Relaxed structures from a DFT study of these cases:
- C on O's site with added H near the interface of amorphous HfO2 on amorphous InGaZnO4
- C on O's site near the interface of amorphous HfO2 on amorphous InGaZnO4

They can include metastable forms and reference structures, such as a clean host or a free molecule. Learned potentials proposed many of the starting structures, and made any amorphous part.

A periodic cell (CGa20HHf40In20O159Zn20, charge +2, net moment 1 μB), relaxed in HSE06:
261
Lattice="11 0 0 0 11 0 0 0 26.3517" pbc="T T T"
O 7.869 1.033 0.043
O 6.045 8.43 0.197
In 1.768 9.385 0.216
O 4.523 5.685 0.387
O 5.125 0.112 0.478
Ga 0.968 4.411 0.729
In 9.441 2.257 0.799
O 3.425 8.277 0.755
O 10.508 5.729 0.927
Zn 5.218 2.052 0.986
O 0.272 8.091 1.132
O 7.727 9.788 1.521
O 7.244 5.567 1.739
Zn 7.033 7.681 1.769
In 1.972 1.113 1.896
O 1.961 5.525 1.94
In 4.785 9.609 1.854
In 9.754 9.628 1.858
O 0.773 10.42 1.863
Zn 7.281 0.649 1.974
O 1.032 3.035 2.142
In 3.807 6.567 2.076
O 6.689 2.564 2.19
Ga 9.063 5.602 2.234
O 3.712 2.193 2.27
Ga 0.65 6.789 2.383
O 8.895 7.54 2.381
O 9.335 3.745 2.528
O 9.194 1.03 2.725
Zn 6.17 4.293 2.802
Zn 2.838 3.82 2.894
O 5.308 7.793 2.952
O 3.181 10.491 2.965
O 5.915 10.953 3.213
O 1.846 7.877 3.34
O 4.448 4.902 3.38
O 10.514 5.936 3.604
Ga 1.464 9.844 3.634
Zn 8.161 2.586 3.651
Zn 4.294 0.975 3.784
In 0.068 3.881 3.855
O 10.355 9.515 3.944
O 1.225 0.757 4.199
In 9.211 7.674 4.546
In 10.11 0.535 4.672
O 7.753 6.093 4.678
Ga 6.811 10.415 4.718
O 1.885 4.258 4.812
O 7.392 8.733 4.834
O 6.853 3.306 4.893
In 5.845 7.285 4.963
Ga 2.12 7.604 5.148
O 10.053 2.671 5.196
O 3.847 2.196 5.341
In 3.946 4.434 5.428
O 3.625 6.716 5.425
O 8.084 0.539 5.487
O 1.807 9.375 5.495
O 5.382 0.009 5.737
Zn 5.703 2.022 5.913
Ga 7.314 4.787 5.885
In 2.12 0.817 6.128
O 0.782 6.697 6.142
O 5.641 5.465 6.215
C 10.543 7.218 6.384
Zn 0.065 9.195 6.622
O 0.037 0.141 6.651
Zn 1.547 4.684 6.839
O 5.342 8.246 6.848
Ga 10.478 2.778 6.994
Ga 4.957 9.978 7.19
O 1.301 2.354 7.341
Zn 4.301 6.636 7.34
Ga 7.797 0.673 7.359
O 3.339 4.722 7.49
O 8.229 4.771 7.477
O 6.537 2.112 7.635
O 10.834 4.469 7.564
O 3.263 10.654 7.604
Ga 9.707 5.931 7.657
H 6.654 7.365 7.883
O 9.189 1.944 8.011
O 8.846 10.239 7.998
O 6.285 10.608 8.348
O 7.313 7.217 8.587
O 0.688 9.067 8.587
In 10.481 0.248 8.78
In 7.663 3.374 8.966
Ga 2.324 9.916 9.043
Zn 1.962 2.269 9.137
Zn 5.372 1.333 9.185
O 4.379 6.483 9.233
In 7.659 9.147 9.235
Ga 4.027 4.553 9.326
O 10.124 6.483 9.409
O 3.859 2.684 9.476
O 1.425 0.371 9.688
O 5.974 4.503 9.978
Ga 10.898 8.101 9.969
O 3.47 8.858 9.989
O 2.481 5.234 10.348
O 6.866 1.924 10.364
In 6.222 6.593 10.428
O 9.876 0.958 10.63
Ga 3.046 7.032 10.59
O 9.353 8.954 10.573
O 4.532 0.383 10.694
O 8.721 3.893 10.762
O 6.347 8.781 10.811
Ga 9.498 5.575 10.88
O 1.497 2.555 11.039
O 1.326 7.776 11.085
Ga 4.735 9.643 11.135
In 8.061 0.675 11.449
Zn 0.594 0.678 11.602
In 3.505 1.885 11.582
O 8.063 6.486 11.561
Zn 6.769 3.482 11.699
Ga 1.707 4.267 11.759
O 4.515 6.745 11.838
O 10.905 4.987 11.918
O 3.575 3.81 12.322
In 8.662 8.441 12.528
In 9.725 3.157 12.58
O 0.334 9.956 12.569
Ga 4.477 5.262 12.893
Ga 1.038 8.292 12.949
O 4.375 9.487 12.894
O 7.829 2.146 12.967
O 7.844 10.427 13.018
O 6.203 4.586 13.19
O 2.677 0.981 13.264
O 10.806 1.592 13.29
O 10.395 7.429 13.32
O 1.996 6.684 13.457
O 1.241 3.92 13.638
Zn 5.687 8.436 13.695
Zn 7.732 5.827 13.78
O 7.339 7.682 13.87
O 9.357 4.606 14.037
Zn 10.423 10.716 14.021
Hf 0.227 5.691 14.149
Zn 3.237 10.315 14.198
Hf 1.514 2.11 14.486
Hf 7.434 0.939 14.693
O 4.265 5.546 14.723
O 1.859 8.853 14.732
O 5.687 2.249 15.117
Hf 2.995 7.141 15.274
Hf 5.643 4.234 15.422
O 4.731 8.223 15.396
O 9.041 10.895 15.351
O 0.733 0.305 15.534
O 8.491 2.352 15.747
O 7.319 5.202 15.73
O 1.652 5.671 15.828
O 6.113 10.808 15.77
O 2.945 2.628 15.855
O 10.209 6.004 15.921
O 0.198 2.774 15.957
O 3.36 10.742 16.09
Hf 9.165 4.281 16.232
Hf 10.059 1.171 16.585
Hf 4.545 1.257 16.561
Hf 1.327 9.715 16.751
Hf 5.859 9.037 16.862
O 7.526 8.024 16.969
O 2.413 7.851 17.145
O 10.82 8.246 17.152
O 5.371 4.278 17.354
Hf 1.781 3.341 17.49
Hf 0.611 6.395 17.455
O 10.884 4.327 17.657
O 10.496 10.598 17.821
O 8.313 4.613 18.005
O 5.108 7.413 17.967
O 5.875 1.468 18.063
Hf 6.768 6.106 18.17
Hf 9.061 8.742 18.16
O 9.37 1.973 18.315
O 3.486 2.26 18.27
O 2.26 10.243 18.383
O 2.11 5.138 18.555
O 5.103 9.934 18.568
O 7.97 10.385 18.574
O 1.051 1.973 18.671
Hf 3.555 8.495 19.045
Hf 5.229 3.21 19.161
O 8.15 7.173 19.222
Hf 9.851 3.776 19.328
O 10.616 6.114 19.341
Hf 9.69 0.411 19.65
Hf 2.571 0.837 19.691
O 5.862 5.278 19.717
O 1.693 7.759 19.709
Hf 6.33 0.26 19.769
O 10.012 8.94 19.986
O 6.853 2.494 20.177
O 4.568 1.276 20.386
Hf 1.407 5.757 20.385
O 0.529 0.173 20.63
O 8.679 4.775 20.585
O 3.004 9.919 20.638
O 0.45 4.022 20.74
O 4.287 7.6 20.691
O 9.706 2.196 20.784
O 4.17 3.834 20.788
O 8.131 0.161 20.93
Hf 9.296 6.698 20.923
Hf 0.823 9.119 21.054
O 2.283 1.993 21.387
O 6.006 9.934 21.471
Hf 4.706 5.713 21.584
Hf 7.537 3.541 21.736
O 0.204 7.03 21.762
Hf 0.398 2.232 21.876
O 7.942 7.844 21.871
O 2.579 5.92 21.998
Hf 4.13 2.328 22.307
O 6.551 5.224 22.282
Hf 4.201 9.231 22.262
Hf 7.911 9.793 22.405
O 2.111 8.685 22.622
O 10.094 9.565 22.592
O 4.043 0.224 22.852
O 6.162 2.408 22.866
O 9.012 5.685 22.892
O 5.109 7.409 23.116
O 4.192 4.292 23.197
O 8.667 2.961 23.311
Hf 1.592 6.955 23.448
O 0.63 0.839 23.476
O 0.381 3.4 23.545
Hf 7.307 6.731 23.544
O 8.514 0.114 24.012
O 7.262 8.744 24.146
O 3.252 2.133 24.285
Hf 9.716 4.454 24.364
Hf 10.405 10.454 24.367
O 6.128 0.293 24.581
Hf 7.253 2.023 24.591
O 0.146 6.052 24.611
O 3.962 9.28 24.561
O 3.014 6.359 24.735
Hf 4.135 0.265 24.87
O 5.97 5.851 24.858
O 0.652 8.681 24.903
Hf 1.206 2.112 25.01
Hf 4.062 4.342 25.147
O 8.564 6.336 25.297
Hf 4.654 7.438 25.279
O 5.579 3.015 25.663
O 8.278 3.601 25.692
Hf 7.292 10.01 25.782
O 10.764 0.897 25.929
Hf 10.22 7.334 25.854
O 9.333 9.269 25.886
O 10.805 3.427 26.002
O 2.323 3.705 26.028
O 2.378 0.428 26.139
Zn 6.994 4.989 26.255

A periodic cell (CGa20HHf40In20O159Zn20, charge +1), relaxed in HSE06:
261
Lattice="11 0 0 0 11 0 0 0 26.3517" pbc="T T T"
O 7.865 1.04 0.045
O 6.044 8.442 0.192
In 1.758 9.393 0.234
O 4.507 5.69 0.381
O 5.122 0.142 0.471
Ga 0.948 4.431 0.709
O 3.423 8.281 0.725
In 9.444 2.248 0.803
O 10.477 5.71 0.863
Zn 5.211 2.085 1.002
O 0.264 8.067 1.147
O 7.722 9.791 1.516
O 7.234 5.553 1.699
Zn 7.015 7.655 1.778
In 4.787 9.623 1.838
O 0.747 10.446 1.804
In 1.959 1.142 1.877
O 1.948 5.543 1.918
In 9.739 9.591 1.895
Zn 7.266 0.658 1.986
O 1.017 3.051 2.099
In 3.789 6.576 2.078
O 6.67 2.589 2.205
Ga 9.061 5.57 2.17
O 3.695 2.242 2.261
Ga 0.658 6.803 2.438
O 8.875 7.511 2.394
O 9.313 3.708 2.487
O 9.167 1.017 2.735
O 3.162 10.547 2.849
Zn 2.832 3.865 2.893
Zn 6.202 4.333 2.893
O 5.277 7.804 2.93
O 5.898 10.957 3.225
O 4.444 4.931 3.426
O 1.851 7.9 3.356
O 10.502 5.853 3.54
Ga 1.454 9.886 3.587
Zn 8.155 2.569 3.658
Zn 4.261 0.991 3.765
In 0.057 3.822 3.828
O 10.419 9.508 3.909
O 1.195 0.821 4.151
O 7.561 5.99 4.578
In 9.153 7.535 4.569
In 10.109 0.489 4.668
Ga 6.79 10.363 4.722
O 1.863 4.266 4.786
O 7.333 8.667 4.789
O 6.846 3.238 4.923
In 5.76 7.238 4.955
O 10.029 2.653 5.185
Ga 2.114 7.765 5.205
O 3.831 2.155 5.358
O 2.107 9.575 5.357
O 8.089 0.454 5.51
In 3.887 4.357 5.474
O 3.575 6.753 5.462
O 5.382 10.962 5.76
Zn 5.686 1.96 5.924
Ga 7.249 4.752 5.895
In 2.069 0.627 6.123
O 0.771 6.868 6.115
O 5.566 5.381 6.277
C 10.375 7.311 6.355
O 10.993 10.99 6.602
Zn 1.478 5.086 6.694
O 5.374 8.204 6.886
Zn 10.535 9.155 6.926
Ga 10.491 2.845 6.964
Ga 4.979 9.938 7.218
Zn 4.27 6.622 7.346
Ga 7.831 0.651 7.37
O 1.149 2.096 7.452
O 10.873 4.52 7.514
O 3.211 4.734 7.507
O 8.23 4.771 7.454
O 6.539 2.082 7.643
Ga 9.698 5.978 7.617
O 3.312 10.626 7.686
H 6.634 7.417 7.898
O 9.196 1.972 7.977
O 8.943 10.258 8.073
O 6.352 10.573 8.348
O 7.306 7.232 8.591
In 10.612 0.412 8.735
O 0.691 9.123 8.682
In 7.672 3.376 8.945
Zn 1.991 2.317 9.129
Ga 2.345 9.909 9.103
Zn 5.402 1.324 9.184
O 4.379 6.477 9.244
Ga 3.998 4.568 9.311
In 7.709 9.141 9.266
O 10.133 6.489 9.411
O 3.879 2.7 9.473
O 1.517 0.389 9.782
O 5.989 4.499 9.98
Ga 10.908 8.107 10.003
O 3.495 8.85 10.048
O 6.908 1.915 10.354
O 2.5 5.25 10.389
In 6.236 6.585 10.419
O 9.927 0.985 10.617
Ga 3.065 7.041 10.627
O 9.353 8.93 10.631
O 4.591 0.397 10.715
O 8.745 3.889 10.747
O 6.375 8.774 10.836
Ga 9.511 5.574 10.869
O 1.499 2.591 11.036
O 1.337 7.764 11.122
Ga 4.775 9.653 11.153
In 8.116 0.67 11.434
Zn 0.621 0.651 11.613
In 3.491 1.877 11.559
O 8.068 6.457 11.584
Zn 6.788 3.47 11.68
Ga 1.718 4.278 11.78
O 10.911 4.997 11.931
O 4.546 6.742 11.866
O 3.582 3.787 12.348
In 9.75 3.152 12.557
In 8.658 8.428 12.557
O 0.334 9.944 12.59
Ga 4.497 5.237 12.891
O 4.398 9.493 12.908
O 7.853 2.139 12.959
Ga 1.041 8.284 12.969
O 7.886 10.437 13.02
O 2.671 0.967 13.248
O 6.217 4.557 13.192
O 10.816 1.584 13.292
O 10.398 7.424 13.353
O 2.002 6.67 13.475
O 1.245 3.913 13.648
Zn 7.745 5.804 13.748
Zn 5.669 8.375 13.681
O 7.334 7.659 13.889
O 9.369 4.588 14.038
Zn 10.41 10.715 14.021
Hf 0.228 5.682 14.155
Zn 3.247 10.311 14.197
Hf 1.524 2.1 14.482
Hf 7.447 0.937 14.684
O 4.28 5.537 14.722
O 1.873 8.844 14.739
O 5.699 2.242 15.118
Hf 3.001 7.123 15.283
Hf 5.659 4.228 15.419
O 4.732 8.21 15.398
O 9.044 10.889 15.365
O 0.741 0.3 15.533
O 8.501 2.347 15.745
O 7.332 5.196 15.719
O 1.661 5.651 15.843
O 6.124 10.807 15.768
O 2.957 2.62 15.851
O 10.215 6 15.926
O 0.212 2.77 15.957
O 3.372 10.739 16.087
Hf 9.169 4.277 16.226
Hf 10.07 1.169 16.587
Hf 4.558 1.253 16.562
Hf 1.334 9.712 16.749
Hf 5.864 9.036 16.853
O 7.53 8.022 16.969
O 2.416 7.846 17.149
O 10.824 8.245 17.147
O 5.384 4.283 17.353
Hf 1.791 3.344 17.482
Hf 0.613 6.393 17.457
O 10.889 4.324 17.658
O 10.508 10.596 17.818
O 8.316 4.611 17.997
O 5.114 7.415 17.967
O 5.888 1.473 18.063
Hf 6.775 6.108 18.169
Hf 9.067 8.743 18.158
O 9.374 1.965 18.314
O 3.497 2.265 18.267
O 2.27 10.248 18.378
O 2.114 5.14 18.557
O 5.111 9.939 18.558
O 7.975 10.384 18.57
O 1.061 1.975 18.663
Hf 3.562 8.501 19.045
Hf 5.24 3.215 19.163
O 8.157 7.177 19.223
Hf 9.855 3.764 19.322
O 10.62 6.127 19.336
Hf 9.701 0.401 19.653
Hf 2.58 0.842 19.691
O 5.869 5.286 19.716
O 1.698 7.767 19.709
Hf 6.339 0.264 19.768
O 10.018 8.972 19.977
O 6.861 2.502 20.183
O 4.578 1.281 20.382
Hf 1.409 5.763 20.382
O 0.547 0.177 20.624
O 8.676 4.769 20.563
O 3.016 9.927 20.633
O 0.448 4.029 20.731
O 4.292 7.607 20.686
O 9.72 2.19 20.779
O 4.179 3.841 20.782
O 8.136 0.164 20.927
Hf 9.298 6.684 20.926
Hf 0.827 9.127 21.053
O 2.292 2.005 21.381
O 6.014 9.937 21.466
Hf 4.711 5.724 21.585
Hf 7.548 3.554 21.745
O 0.203 7.037 21.756
Hf 0.407 2.239 21.876
O 7.96 7.845 21.874
O 2.581 5.928 21.991
Hf 4.141 2.337 22.306
O 6.554 5.231 22.281
Hf 4.21 9.239 22.265
Hf 7.92 9.794 22.406
O 2.115 8.695 22.616
O 10.102 9.575 22.585
O 4.047 0.238 22.848
O 6.17 2.421 22.871
O 9.009 5.66 22.864
O 5.111 7.411 23.107
O 4.195 4.304 23.186
O 8.684 2.953 23.305
Hf 1.596 6.965 23.446
O 0.64 0.842 23.464
O 0.391 3.409 23.532
Hf 7.315 6.733 23.553
O 8.52 0.12 24.008
O 7.257 8.754 24.138
O 3.278 2.156 24.287
Hf 9.715 4.463 24.371
Hf 10.412 10.458 24.371
O 3.982 9.288 24.54
O 6.134 0.304 24.579
Hf 7.273 2.02 24.587
O 0.153 6.056 24.59
O 3.019 6.36 24.72
Hf 4.138 0.272 24.871
O 5.974 5.868 24.861
O 0.661 8.685 24.904
Hf 1.206 2.115 25.003
Hf 4.04 4.353 25.136
O 8.581 6.353 25.25
Hf 4.658 7.445 25.282
O 5.595 3.068 25.681
O 8.275 3.606 25.676
Hf 10.226 7.336 25.846
Hf 7.3 10.013 25.786
O 10.755 0.903 25.903
O 9.333 9.268 25.875
O 10.8 3.415 25.98
O 2.304 3.725 26.005
O 2.37 0.443 26.104
Zn 6.884 4.882 26.271

A periodic cell (CGa20HHf40In20O159Zn20, charge +1), relaxed in HSE06:
261
Lattice="11 0 0 0 11 0 0 0 26.3517" pbc="T T T"
O 7.836 1.031 0.055
O 6.051 8.399 0.188
In 1.776 9.364 0.195
O 4.518 5.673 0.369
O 5.159 0.089 0.493
Ga 0.958 4.403 0.698
O 3.437 8.262 0.729
In 9.438 2.23 0.801
O 10.493 5.694 0.884
Zn 5.252 2.052 0.977
O 0.285 8.056 1.117
O 7.67 9.78 1.556
O 7.243 5.525 1.709
In 1.965 1.106 1.844
Zn 7.037 7.644 1.773
In 9.73 9.613 1.85
O 0.78 10.41 1.796
O 1.969 5.503 1.915
In 4.796 9.588 1.867
Zn 7.252 0.619 2.038
O 1.026 3.021 2.097
In 3.813 6.551 2.066
O 3.702 2.204 2.214
Ga 9.066 5.556 2.203
O 6.648 2.498 2.297
Ga 0.674 6.78 2.38
O 8.897 7.503 2.374
O 9.294 3.692 2.545
O 9.236 0.972 2.627
Zn 2.851 3.821 2.878
Zn 6.242 4.292 2.884
O 5.306 7.778 2.939
O 3.175 10.496 2.899
O 1.91 7.862 3.295
O 4.473 4.878 3.393
O 5.853 10.911 3.374
O 10.538 5.868 3.535
Ga 1.458 9.827 3.571
Zn 4.259 1.017 3.714
Zn 8.157 2.511 3.741
In 0.099 3.859 3.814
O 10.429 9.494 3.867
O 1.256 0.769 4.153
In 10.179 0.518 4.562
O 7.641 6.02 4.574
In 9.232 7.559 4.572
O 1.941 4.194 4.789
O 7.428 8.701 4.82
Ga 6.886 10.393 4.789
O 6.829 3.28 4.981
In 5.846 7.287 4.962
Ga 2.167 7.643 5.122
O 10.137 2.679 5.181
O 8.177 0.679 5.257
O 3.812 2.02 5.362
In 3.953 4.458 5.441
O 3.663 6.723 5.42
O 1.879 9.426 5.434
Ga 7.318 4.801 5.906
Zn 5.592 2.057 6.022
O 0.847 6.687 5.989
In 2.074 0.682 6.125
O 5.921 0.036 6.237
O 5.646 5.456 6.282
C 10.53 7.285 6.328
O 10.925 0.005 6.535
Zn 0.059 9.118 6.643
Zn 1.562 5.003 6.756
O 5.341 8.272 6.838
Ga 10.551 2.878 6.968
Ga 7.779 0.89 7.115
Zn 4.35 6.646 7.37
Ga 4.951 9.952 7.398
O 1.128 2.015 7.539
O 3.311 4.723 7.496
O 8.299 4.854 7.463
O 10.942 4.527 7.585
Ga 9.8 6.027 7.635
O 3.211 10.607 7.598
O 6.508 2.154 7.706
O 9.175 2.053 7.858
H 6.663 7.41 7.915
O 8.512 10.456 8.003
In 10.377 0.307 8.565
O 7.304 7.299 8.64
O 0.634 9.443 8.765
In 7.735 3.442 8.952
O 5.764 10.401 8.972
Zn 1.927 2.311 9.226
Ga 2.395 10.012 9.188
O 4.432 6.475 9.261
In 7.538 9.242 9.32
Zn 5.448 1.362 9.409
Ga 4.028 4.564 9.364
O 10.192 6.599 9.405
O 3.871 2.696 9.518
O 6.023 4.487 10.026
Ga 10.88 8.254 10.021
O 3.576 8.878 9.999
O 2.065 0.465 10.192
O 7.108 1.942 10.303
O 2.534 5.315 10.403
O 10.073 0.901 10.468
In 6.265 6.579 10.463
Ga 3.106 7.107 10.647
O 9.28 9.023 10.571
O 8.87 3.933 10.709
Ga 9.569 5.641 10.848
O 1.357 2.712 11.042
O 6.422 8.723 11.034
O 1.349 7.867 11.079
Ga 4.856 9.787 11.094
O 4.963 0.605 11.226
In 8.283 0.713 11.419
Zn 0.658 0.591 11.621
In 3.367 1.809 11.57
O 8.103 6.46 11.573
Zn 6.816 3.422 11.703
Ga 1.714 4.348 11.794
O 4.568 6.709 11.908
O 10.94 5.124 11.956
O 3.505 3.766 12.366
In 8.572 8.434 12.517
In 9.831 3.233 12.55
O 0.245 9.925 12.585
O 4.21 9.372 12.776
O 7.898 2.17 12.935
Ga 4.479 5.173 12.891
Ga 1.007 8.299 12.961
O 8.055 10.488 13.013
O 10.734 1.548 13.241
O 6.213 4.537 13.201
O 2.553 0.937 13.276
O 10.348 7.453 13.347
O 1.972 6.669 13.444
Zn 5.502 8.202 13.475
O 1.126 3.897 13.66
Zn 7.729 5.829 13.777
O 7.233 7.663 13.848
O 9.338 4.616 14.045
Zn 10.237 10.698 13.97
Zn 3.243 10.281 14.137
Hf 0.188 5.722 14.157
Hf 1.424 2.072 14.485
Hf 7.407 0.971 14.659
O 4.252 5.508 14.721
O 1.823 8.826 14.736
O 5.65 2.249 15.1
Hf 2.975 7.117 15.255
O 4.701 8.193 15.313
Hf 5.657 4.232 15.413
O 8.944 10.88 15.411
O 0.649 0.291 15.528
O 8.429 2.356 15.747
O 6.071 10.821 15.73
O 2.869 2.579 15.848
O 7.315 5.224 15.758
O 1.63 5.661 15.83
O 10.185 6.013 15.944
O 0.106 2.76 15.962
O 3.329 10.718 16.039
Hf 9.173 4.266 16.231
Hf 4.515 1.235 16.531
Hf 9.995 1.143 16.592
Hf 1.32 9.718 16.712
Hf 5.837 9.015 16.757
O 7.525 8.056 16.939
O 2.413 7.845 17.132
O 10.816 8.254 17.147
O 5.356 4.263 17.342
Hf 1.757 3.33 17.481
Hf 0.607 6.402 17.454
O 10.883 4.329 17.656
O 10.476 10.594 17.845
O 5.104 7.396 17.906
O 5.85 1.455 18.04
O 8.314 4.598 18.004
Hf 6.764 6.097 18.133
Hf 9.052 8.752 18.143
O 9.349 1.98 18.324
O 3.468 2.252 18.257
O 2.263 10.249 18.35
O 2.109 5.127 18.549
O 5.108 9.912 18.503
O 7.978 10.402 18.589
O 1.034 1.979 18.688
Hf 3.56 8.488 18.998
Hf 5.218 3.198 19.137
O 8.142 7.168 19.189
Hf 9.846 3.784 19.325
O 10.612 6.101 19.337
Hf 6.317 0.243 19.739
Hf 9.669 0.423 19.655
Hf 2.558 0.83 19.674
O 5.856 5.274 19.689
O 1.688 7.751 19.681
O 9.998 8.886 19.99
O 6.84 2.484 20.158
O 4.556 1.261 20.368
Hf 1.407 5.75 20.372
O 0.513 0.157 20.621
O 8.673 4.782 20.582
O 2.998 9.905 20.609
O 0.451 4.019 20.738
O 4.284 7.59 20.652
O 9.689 2.206 20.79
O 4.168 3.826 20.77
O 8.111 0.167 20.938
Hf 9.289 6.718 20.901
Hf 0.822 9.102 21.026
O 2.279 1.98 21.381
O 5.99 9.922 21.442
Hf 4.711 5.708 21.556
Hf 7.535 3.528 21.715
O 0.204 7.028 21.75
Hf 0.394 2.231 21.864
O 7.919 7.845 21.857
O 2.581 5.92 21.983
Hf 4.195 9.217 22.232
Hf 4.132 2.319 22.287
O 6.551 5.215 22.263
Hf 7.897 9.793 22.405
O 2.102 8.682 22.605
O 10.057 9.561 22.591
O 4.034 0.21 22.838
O 6.163 2.395 22.859
O 9.013 5.697 22.883
O 5.102 7.404 23.09
O 4.192 4.284 23.175
O 8.666 2.963 23.298
Hf 1.586 6.95 23.432
O 0.618 0.829 23.458
O 0.379 3.396 23.529
Hf 7.305 6.727 23.531
O 8.504 0.127 24.017
O 7.258 8.745 24.148
O 3.262 2.131 24.268
Hf 9.707 4.454 24.358
Hf 10.392 10.451 24.365
O 3.96 9.27 24.547
O 6.12 0.285 24.575
Hf 7.268 2.007 24.58
O 0.143 6.049 24.599
O 3.01 6.35 24.716
Hf 4.132 0.254 24.849
O 5.961 5.843 24.835
O 0.632 8.679 24.891
Hf 1.199 2.102 24.988
Hf 4.054 4.334 25.123
O 8.556 6.329 25.282
Hf 4.652 7.43 25.269
O 5.585 3.024 25.667
O 8.272 3.589 25.679
Hf 7.264 10.009 25.802
O 10.764 0.886 25.905
Hf 10.21 7.322 25.851
O 9.317 9.273 25.919
O 10.794 3.402 25.98
O 2.31 3.704 25.991
O 2.385 0.421 26.103
Zn 6.952 4.95 26.239
